Calculated properties

When TaNb2Mo5 [I4/mmm] (on the lattice of TaW2Mo5) is calculated with r2SCAN, the resistivity from phonons at 300 K (in the basal plane) is 4.242 μΩ cm, the resistivity from phonons at 300 K (along c) is 4.281 μΩ cm, the electron-phonon coupling constant λ is 0.253 and the electrons' mean free path at 300 K is 18.63 nm.
When SrZnSi [I4_1md] is calculated with r2SCAN, the resistivity from phonons at 300 K (in the basal plane) is 52.56 μΩ cm, the resistivity from phonons at 300 K (along c) is 413.1 μΩ cm, the electron-phonon coupling constant λ is 0.335 and the electrons' mean free path at 300 K is 4.322 nm.
We ran r2SCAN on Ta2ZrMoP4 [P3m1] (remark: doubtful) and found that its resistivity from phonons at 300 K (in the basal plane) is 42.51 μΩ cm, its resistivity from phonons at 300 K (along c) is 136.3 μΩ cm, its electron-phonon coupling constant λ is 0.203 and its electrons' mean free path at 300 K is 8.073 nm.
When TiTaAu [P4/nmm] is calculated with r2SCAN, the resistivity from phonons at 300 K (in the basal plane) is 25.62 μΩ cm, the resistivity from phonons at 300 K (along c) is 47.41 μΩ cm, the electron-phonon coupling constant λ is 0.557 and the electrons' mean free path at 300 K is 3.852 nm.
When Hf4ZnSnN2 [P-6m2] is calculated with r2SCAN, the resistivity from phonons at 300 K (in the basal plane) is 22.21 μΩ cm, the resistivity from phonons at 300 K (along c) is 118.6 μΩ cm, the electron-phonon coupling constant λ is 0.360 and the electrons' mean free path at 300 K is 6.821 nm.
We ran r2SCAN on Mo2H [I41/amd] (on the lattice of V2H) and found that its resistivity from phonons at 300 K (in the basal plane) is 41.66 μΩ cm, its resistivity from phonons at 300 K (along c) is 42.81 μΩ cm, its electron-phonon coupling constant λ is 1.435 and its electrons' mean free path at 300 K is 1.891 nm.
When Mg2ScZn6 [P6/mmm] (on the lattice of Mg2TiZn6) is calculated with PBEsol, the resistivity from phonons at 300 K (in the basal plane) is 19.10 μΩ cm, the resistivity from phonons at 300 K (along c) is 15.65 μΩ cm, the electron-phonon coupling constant λ is 0.495 and the electrons' mean free path at 300 K is 6.308 nm.
We ran PBEsol on CuSn2 [R-3m] (on the lattice of AuSn2) and found that its resistivity from phonons at 300 K (in the basal plane) is 13.71 μΩ cm, its resistivity from phonons at 300 K (along c) is 18.30 μΩ cm, its electron-phonon coupling constant λ is 0.844 and its electrons' mean free path at 300 K is 6.127 nm.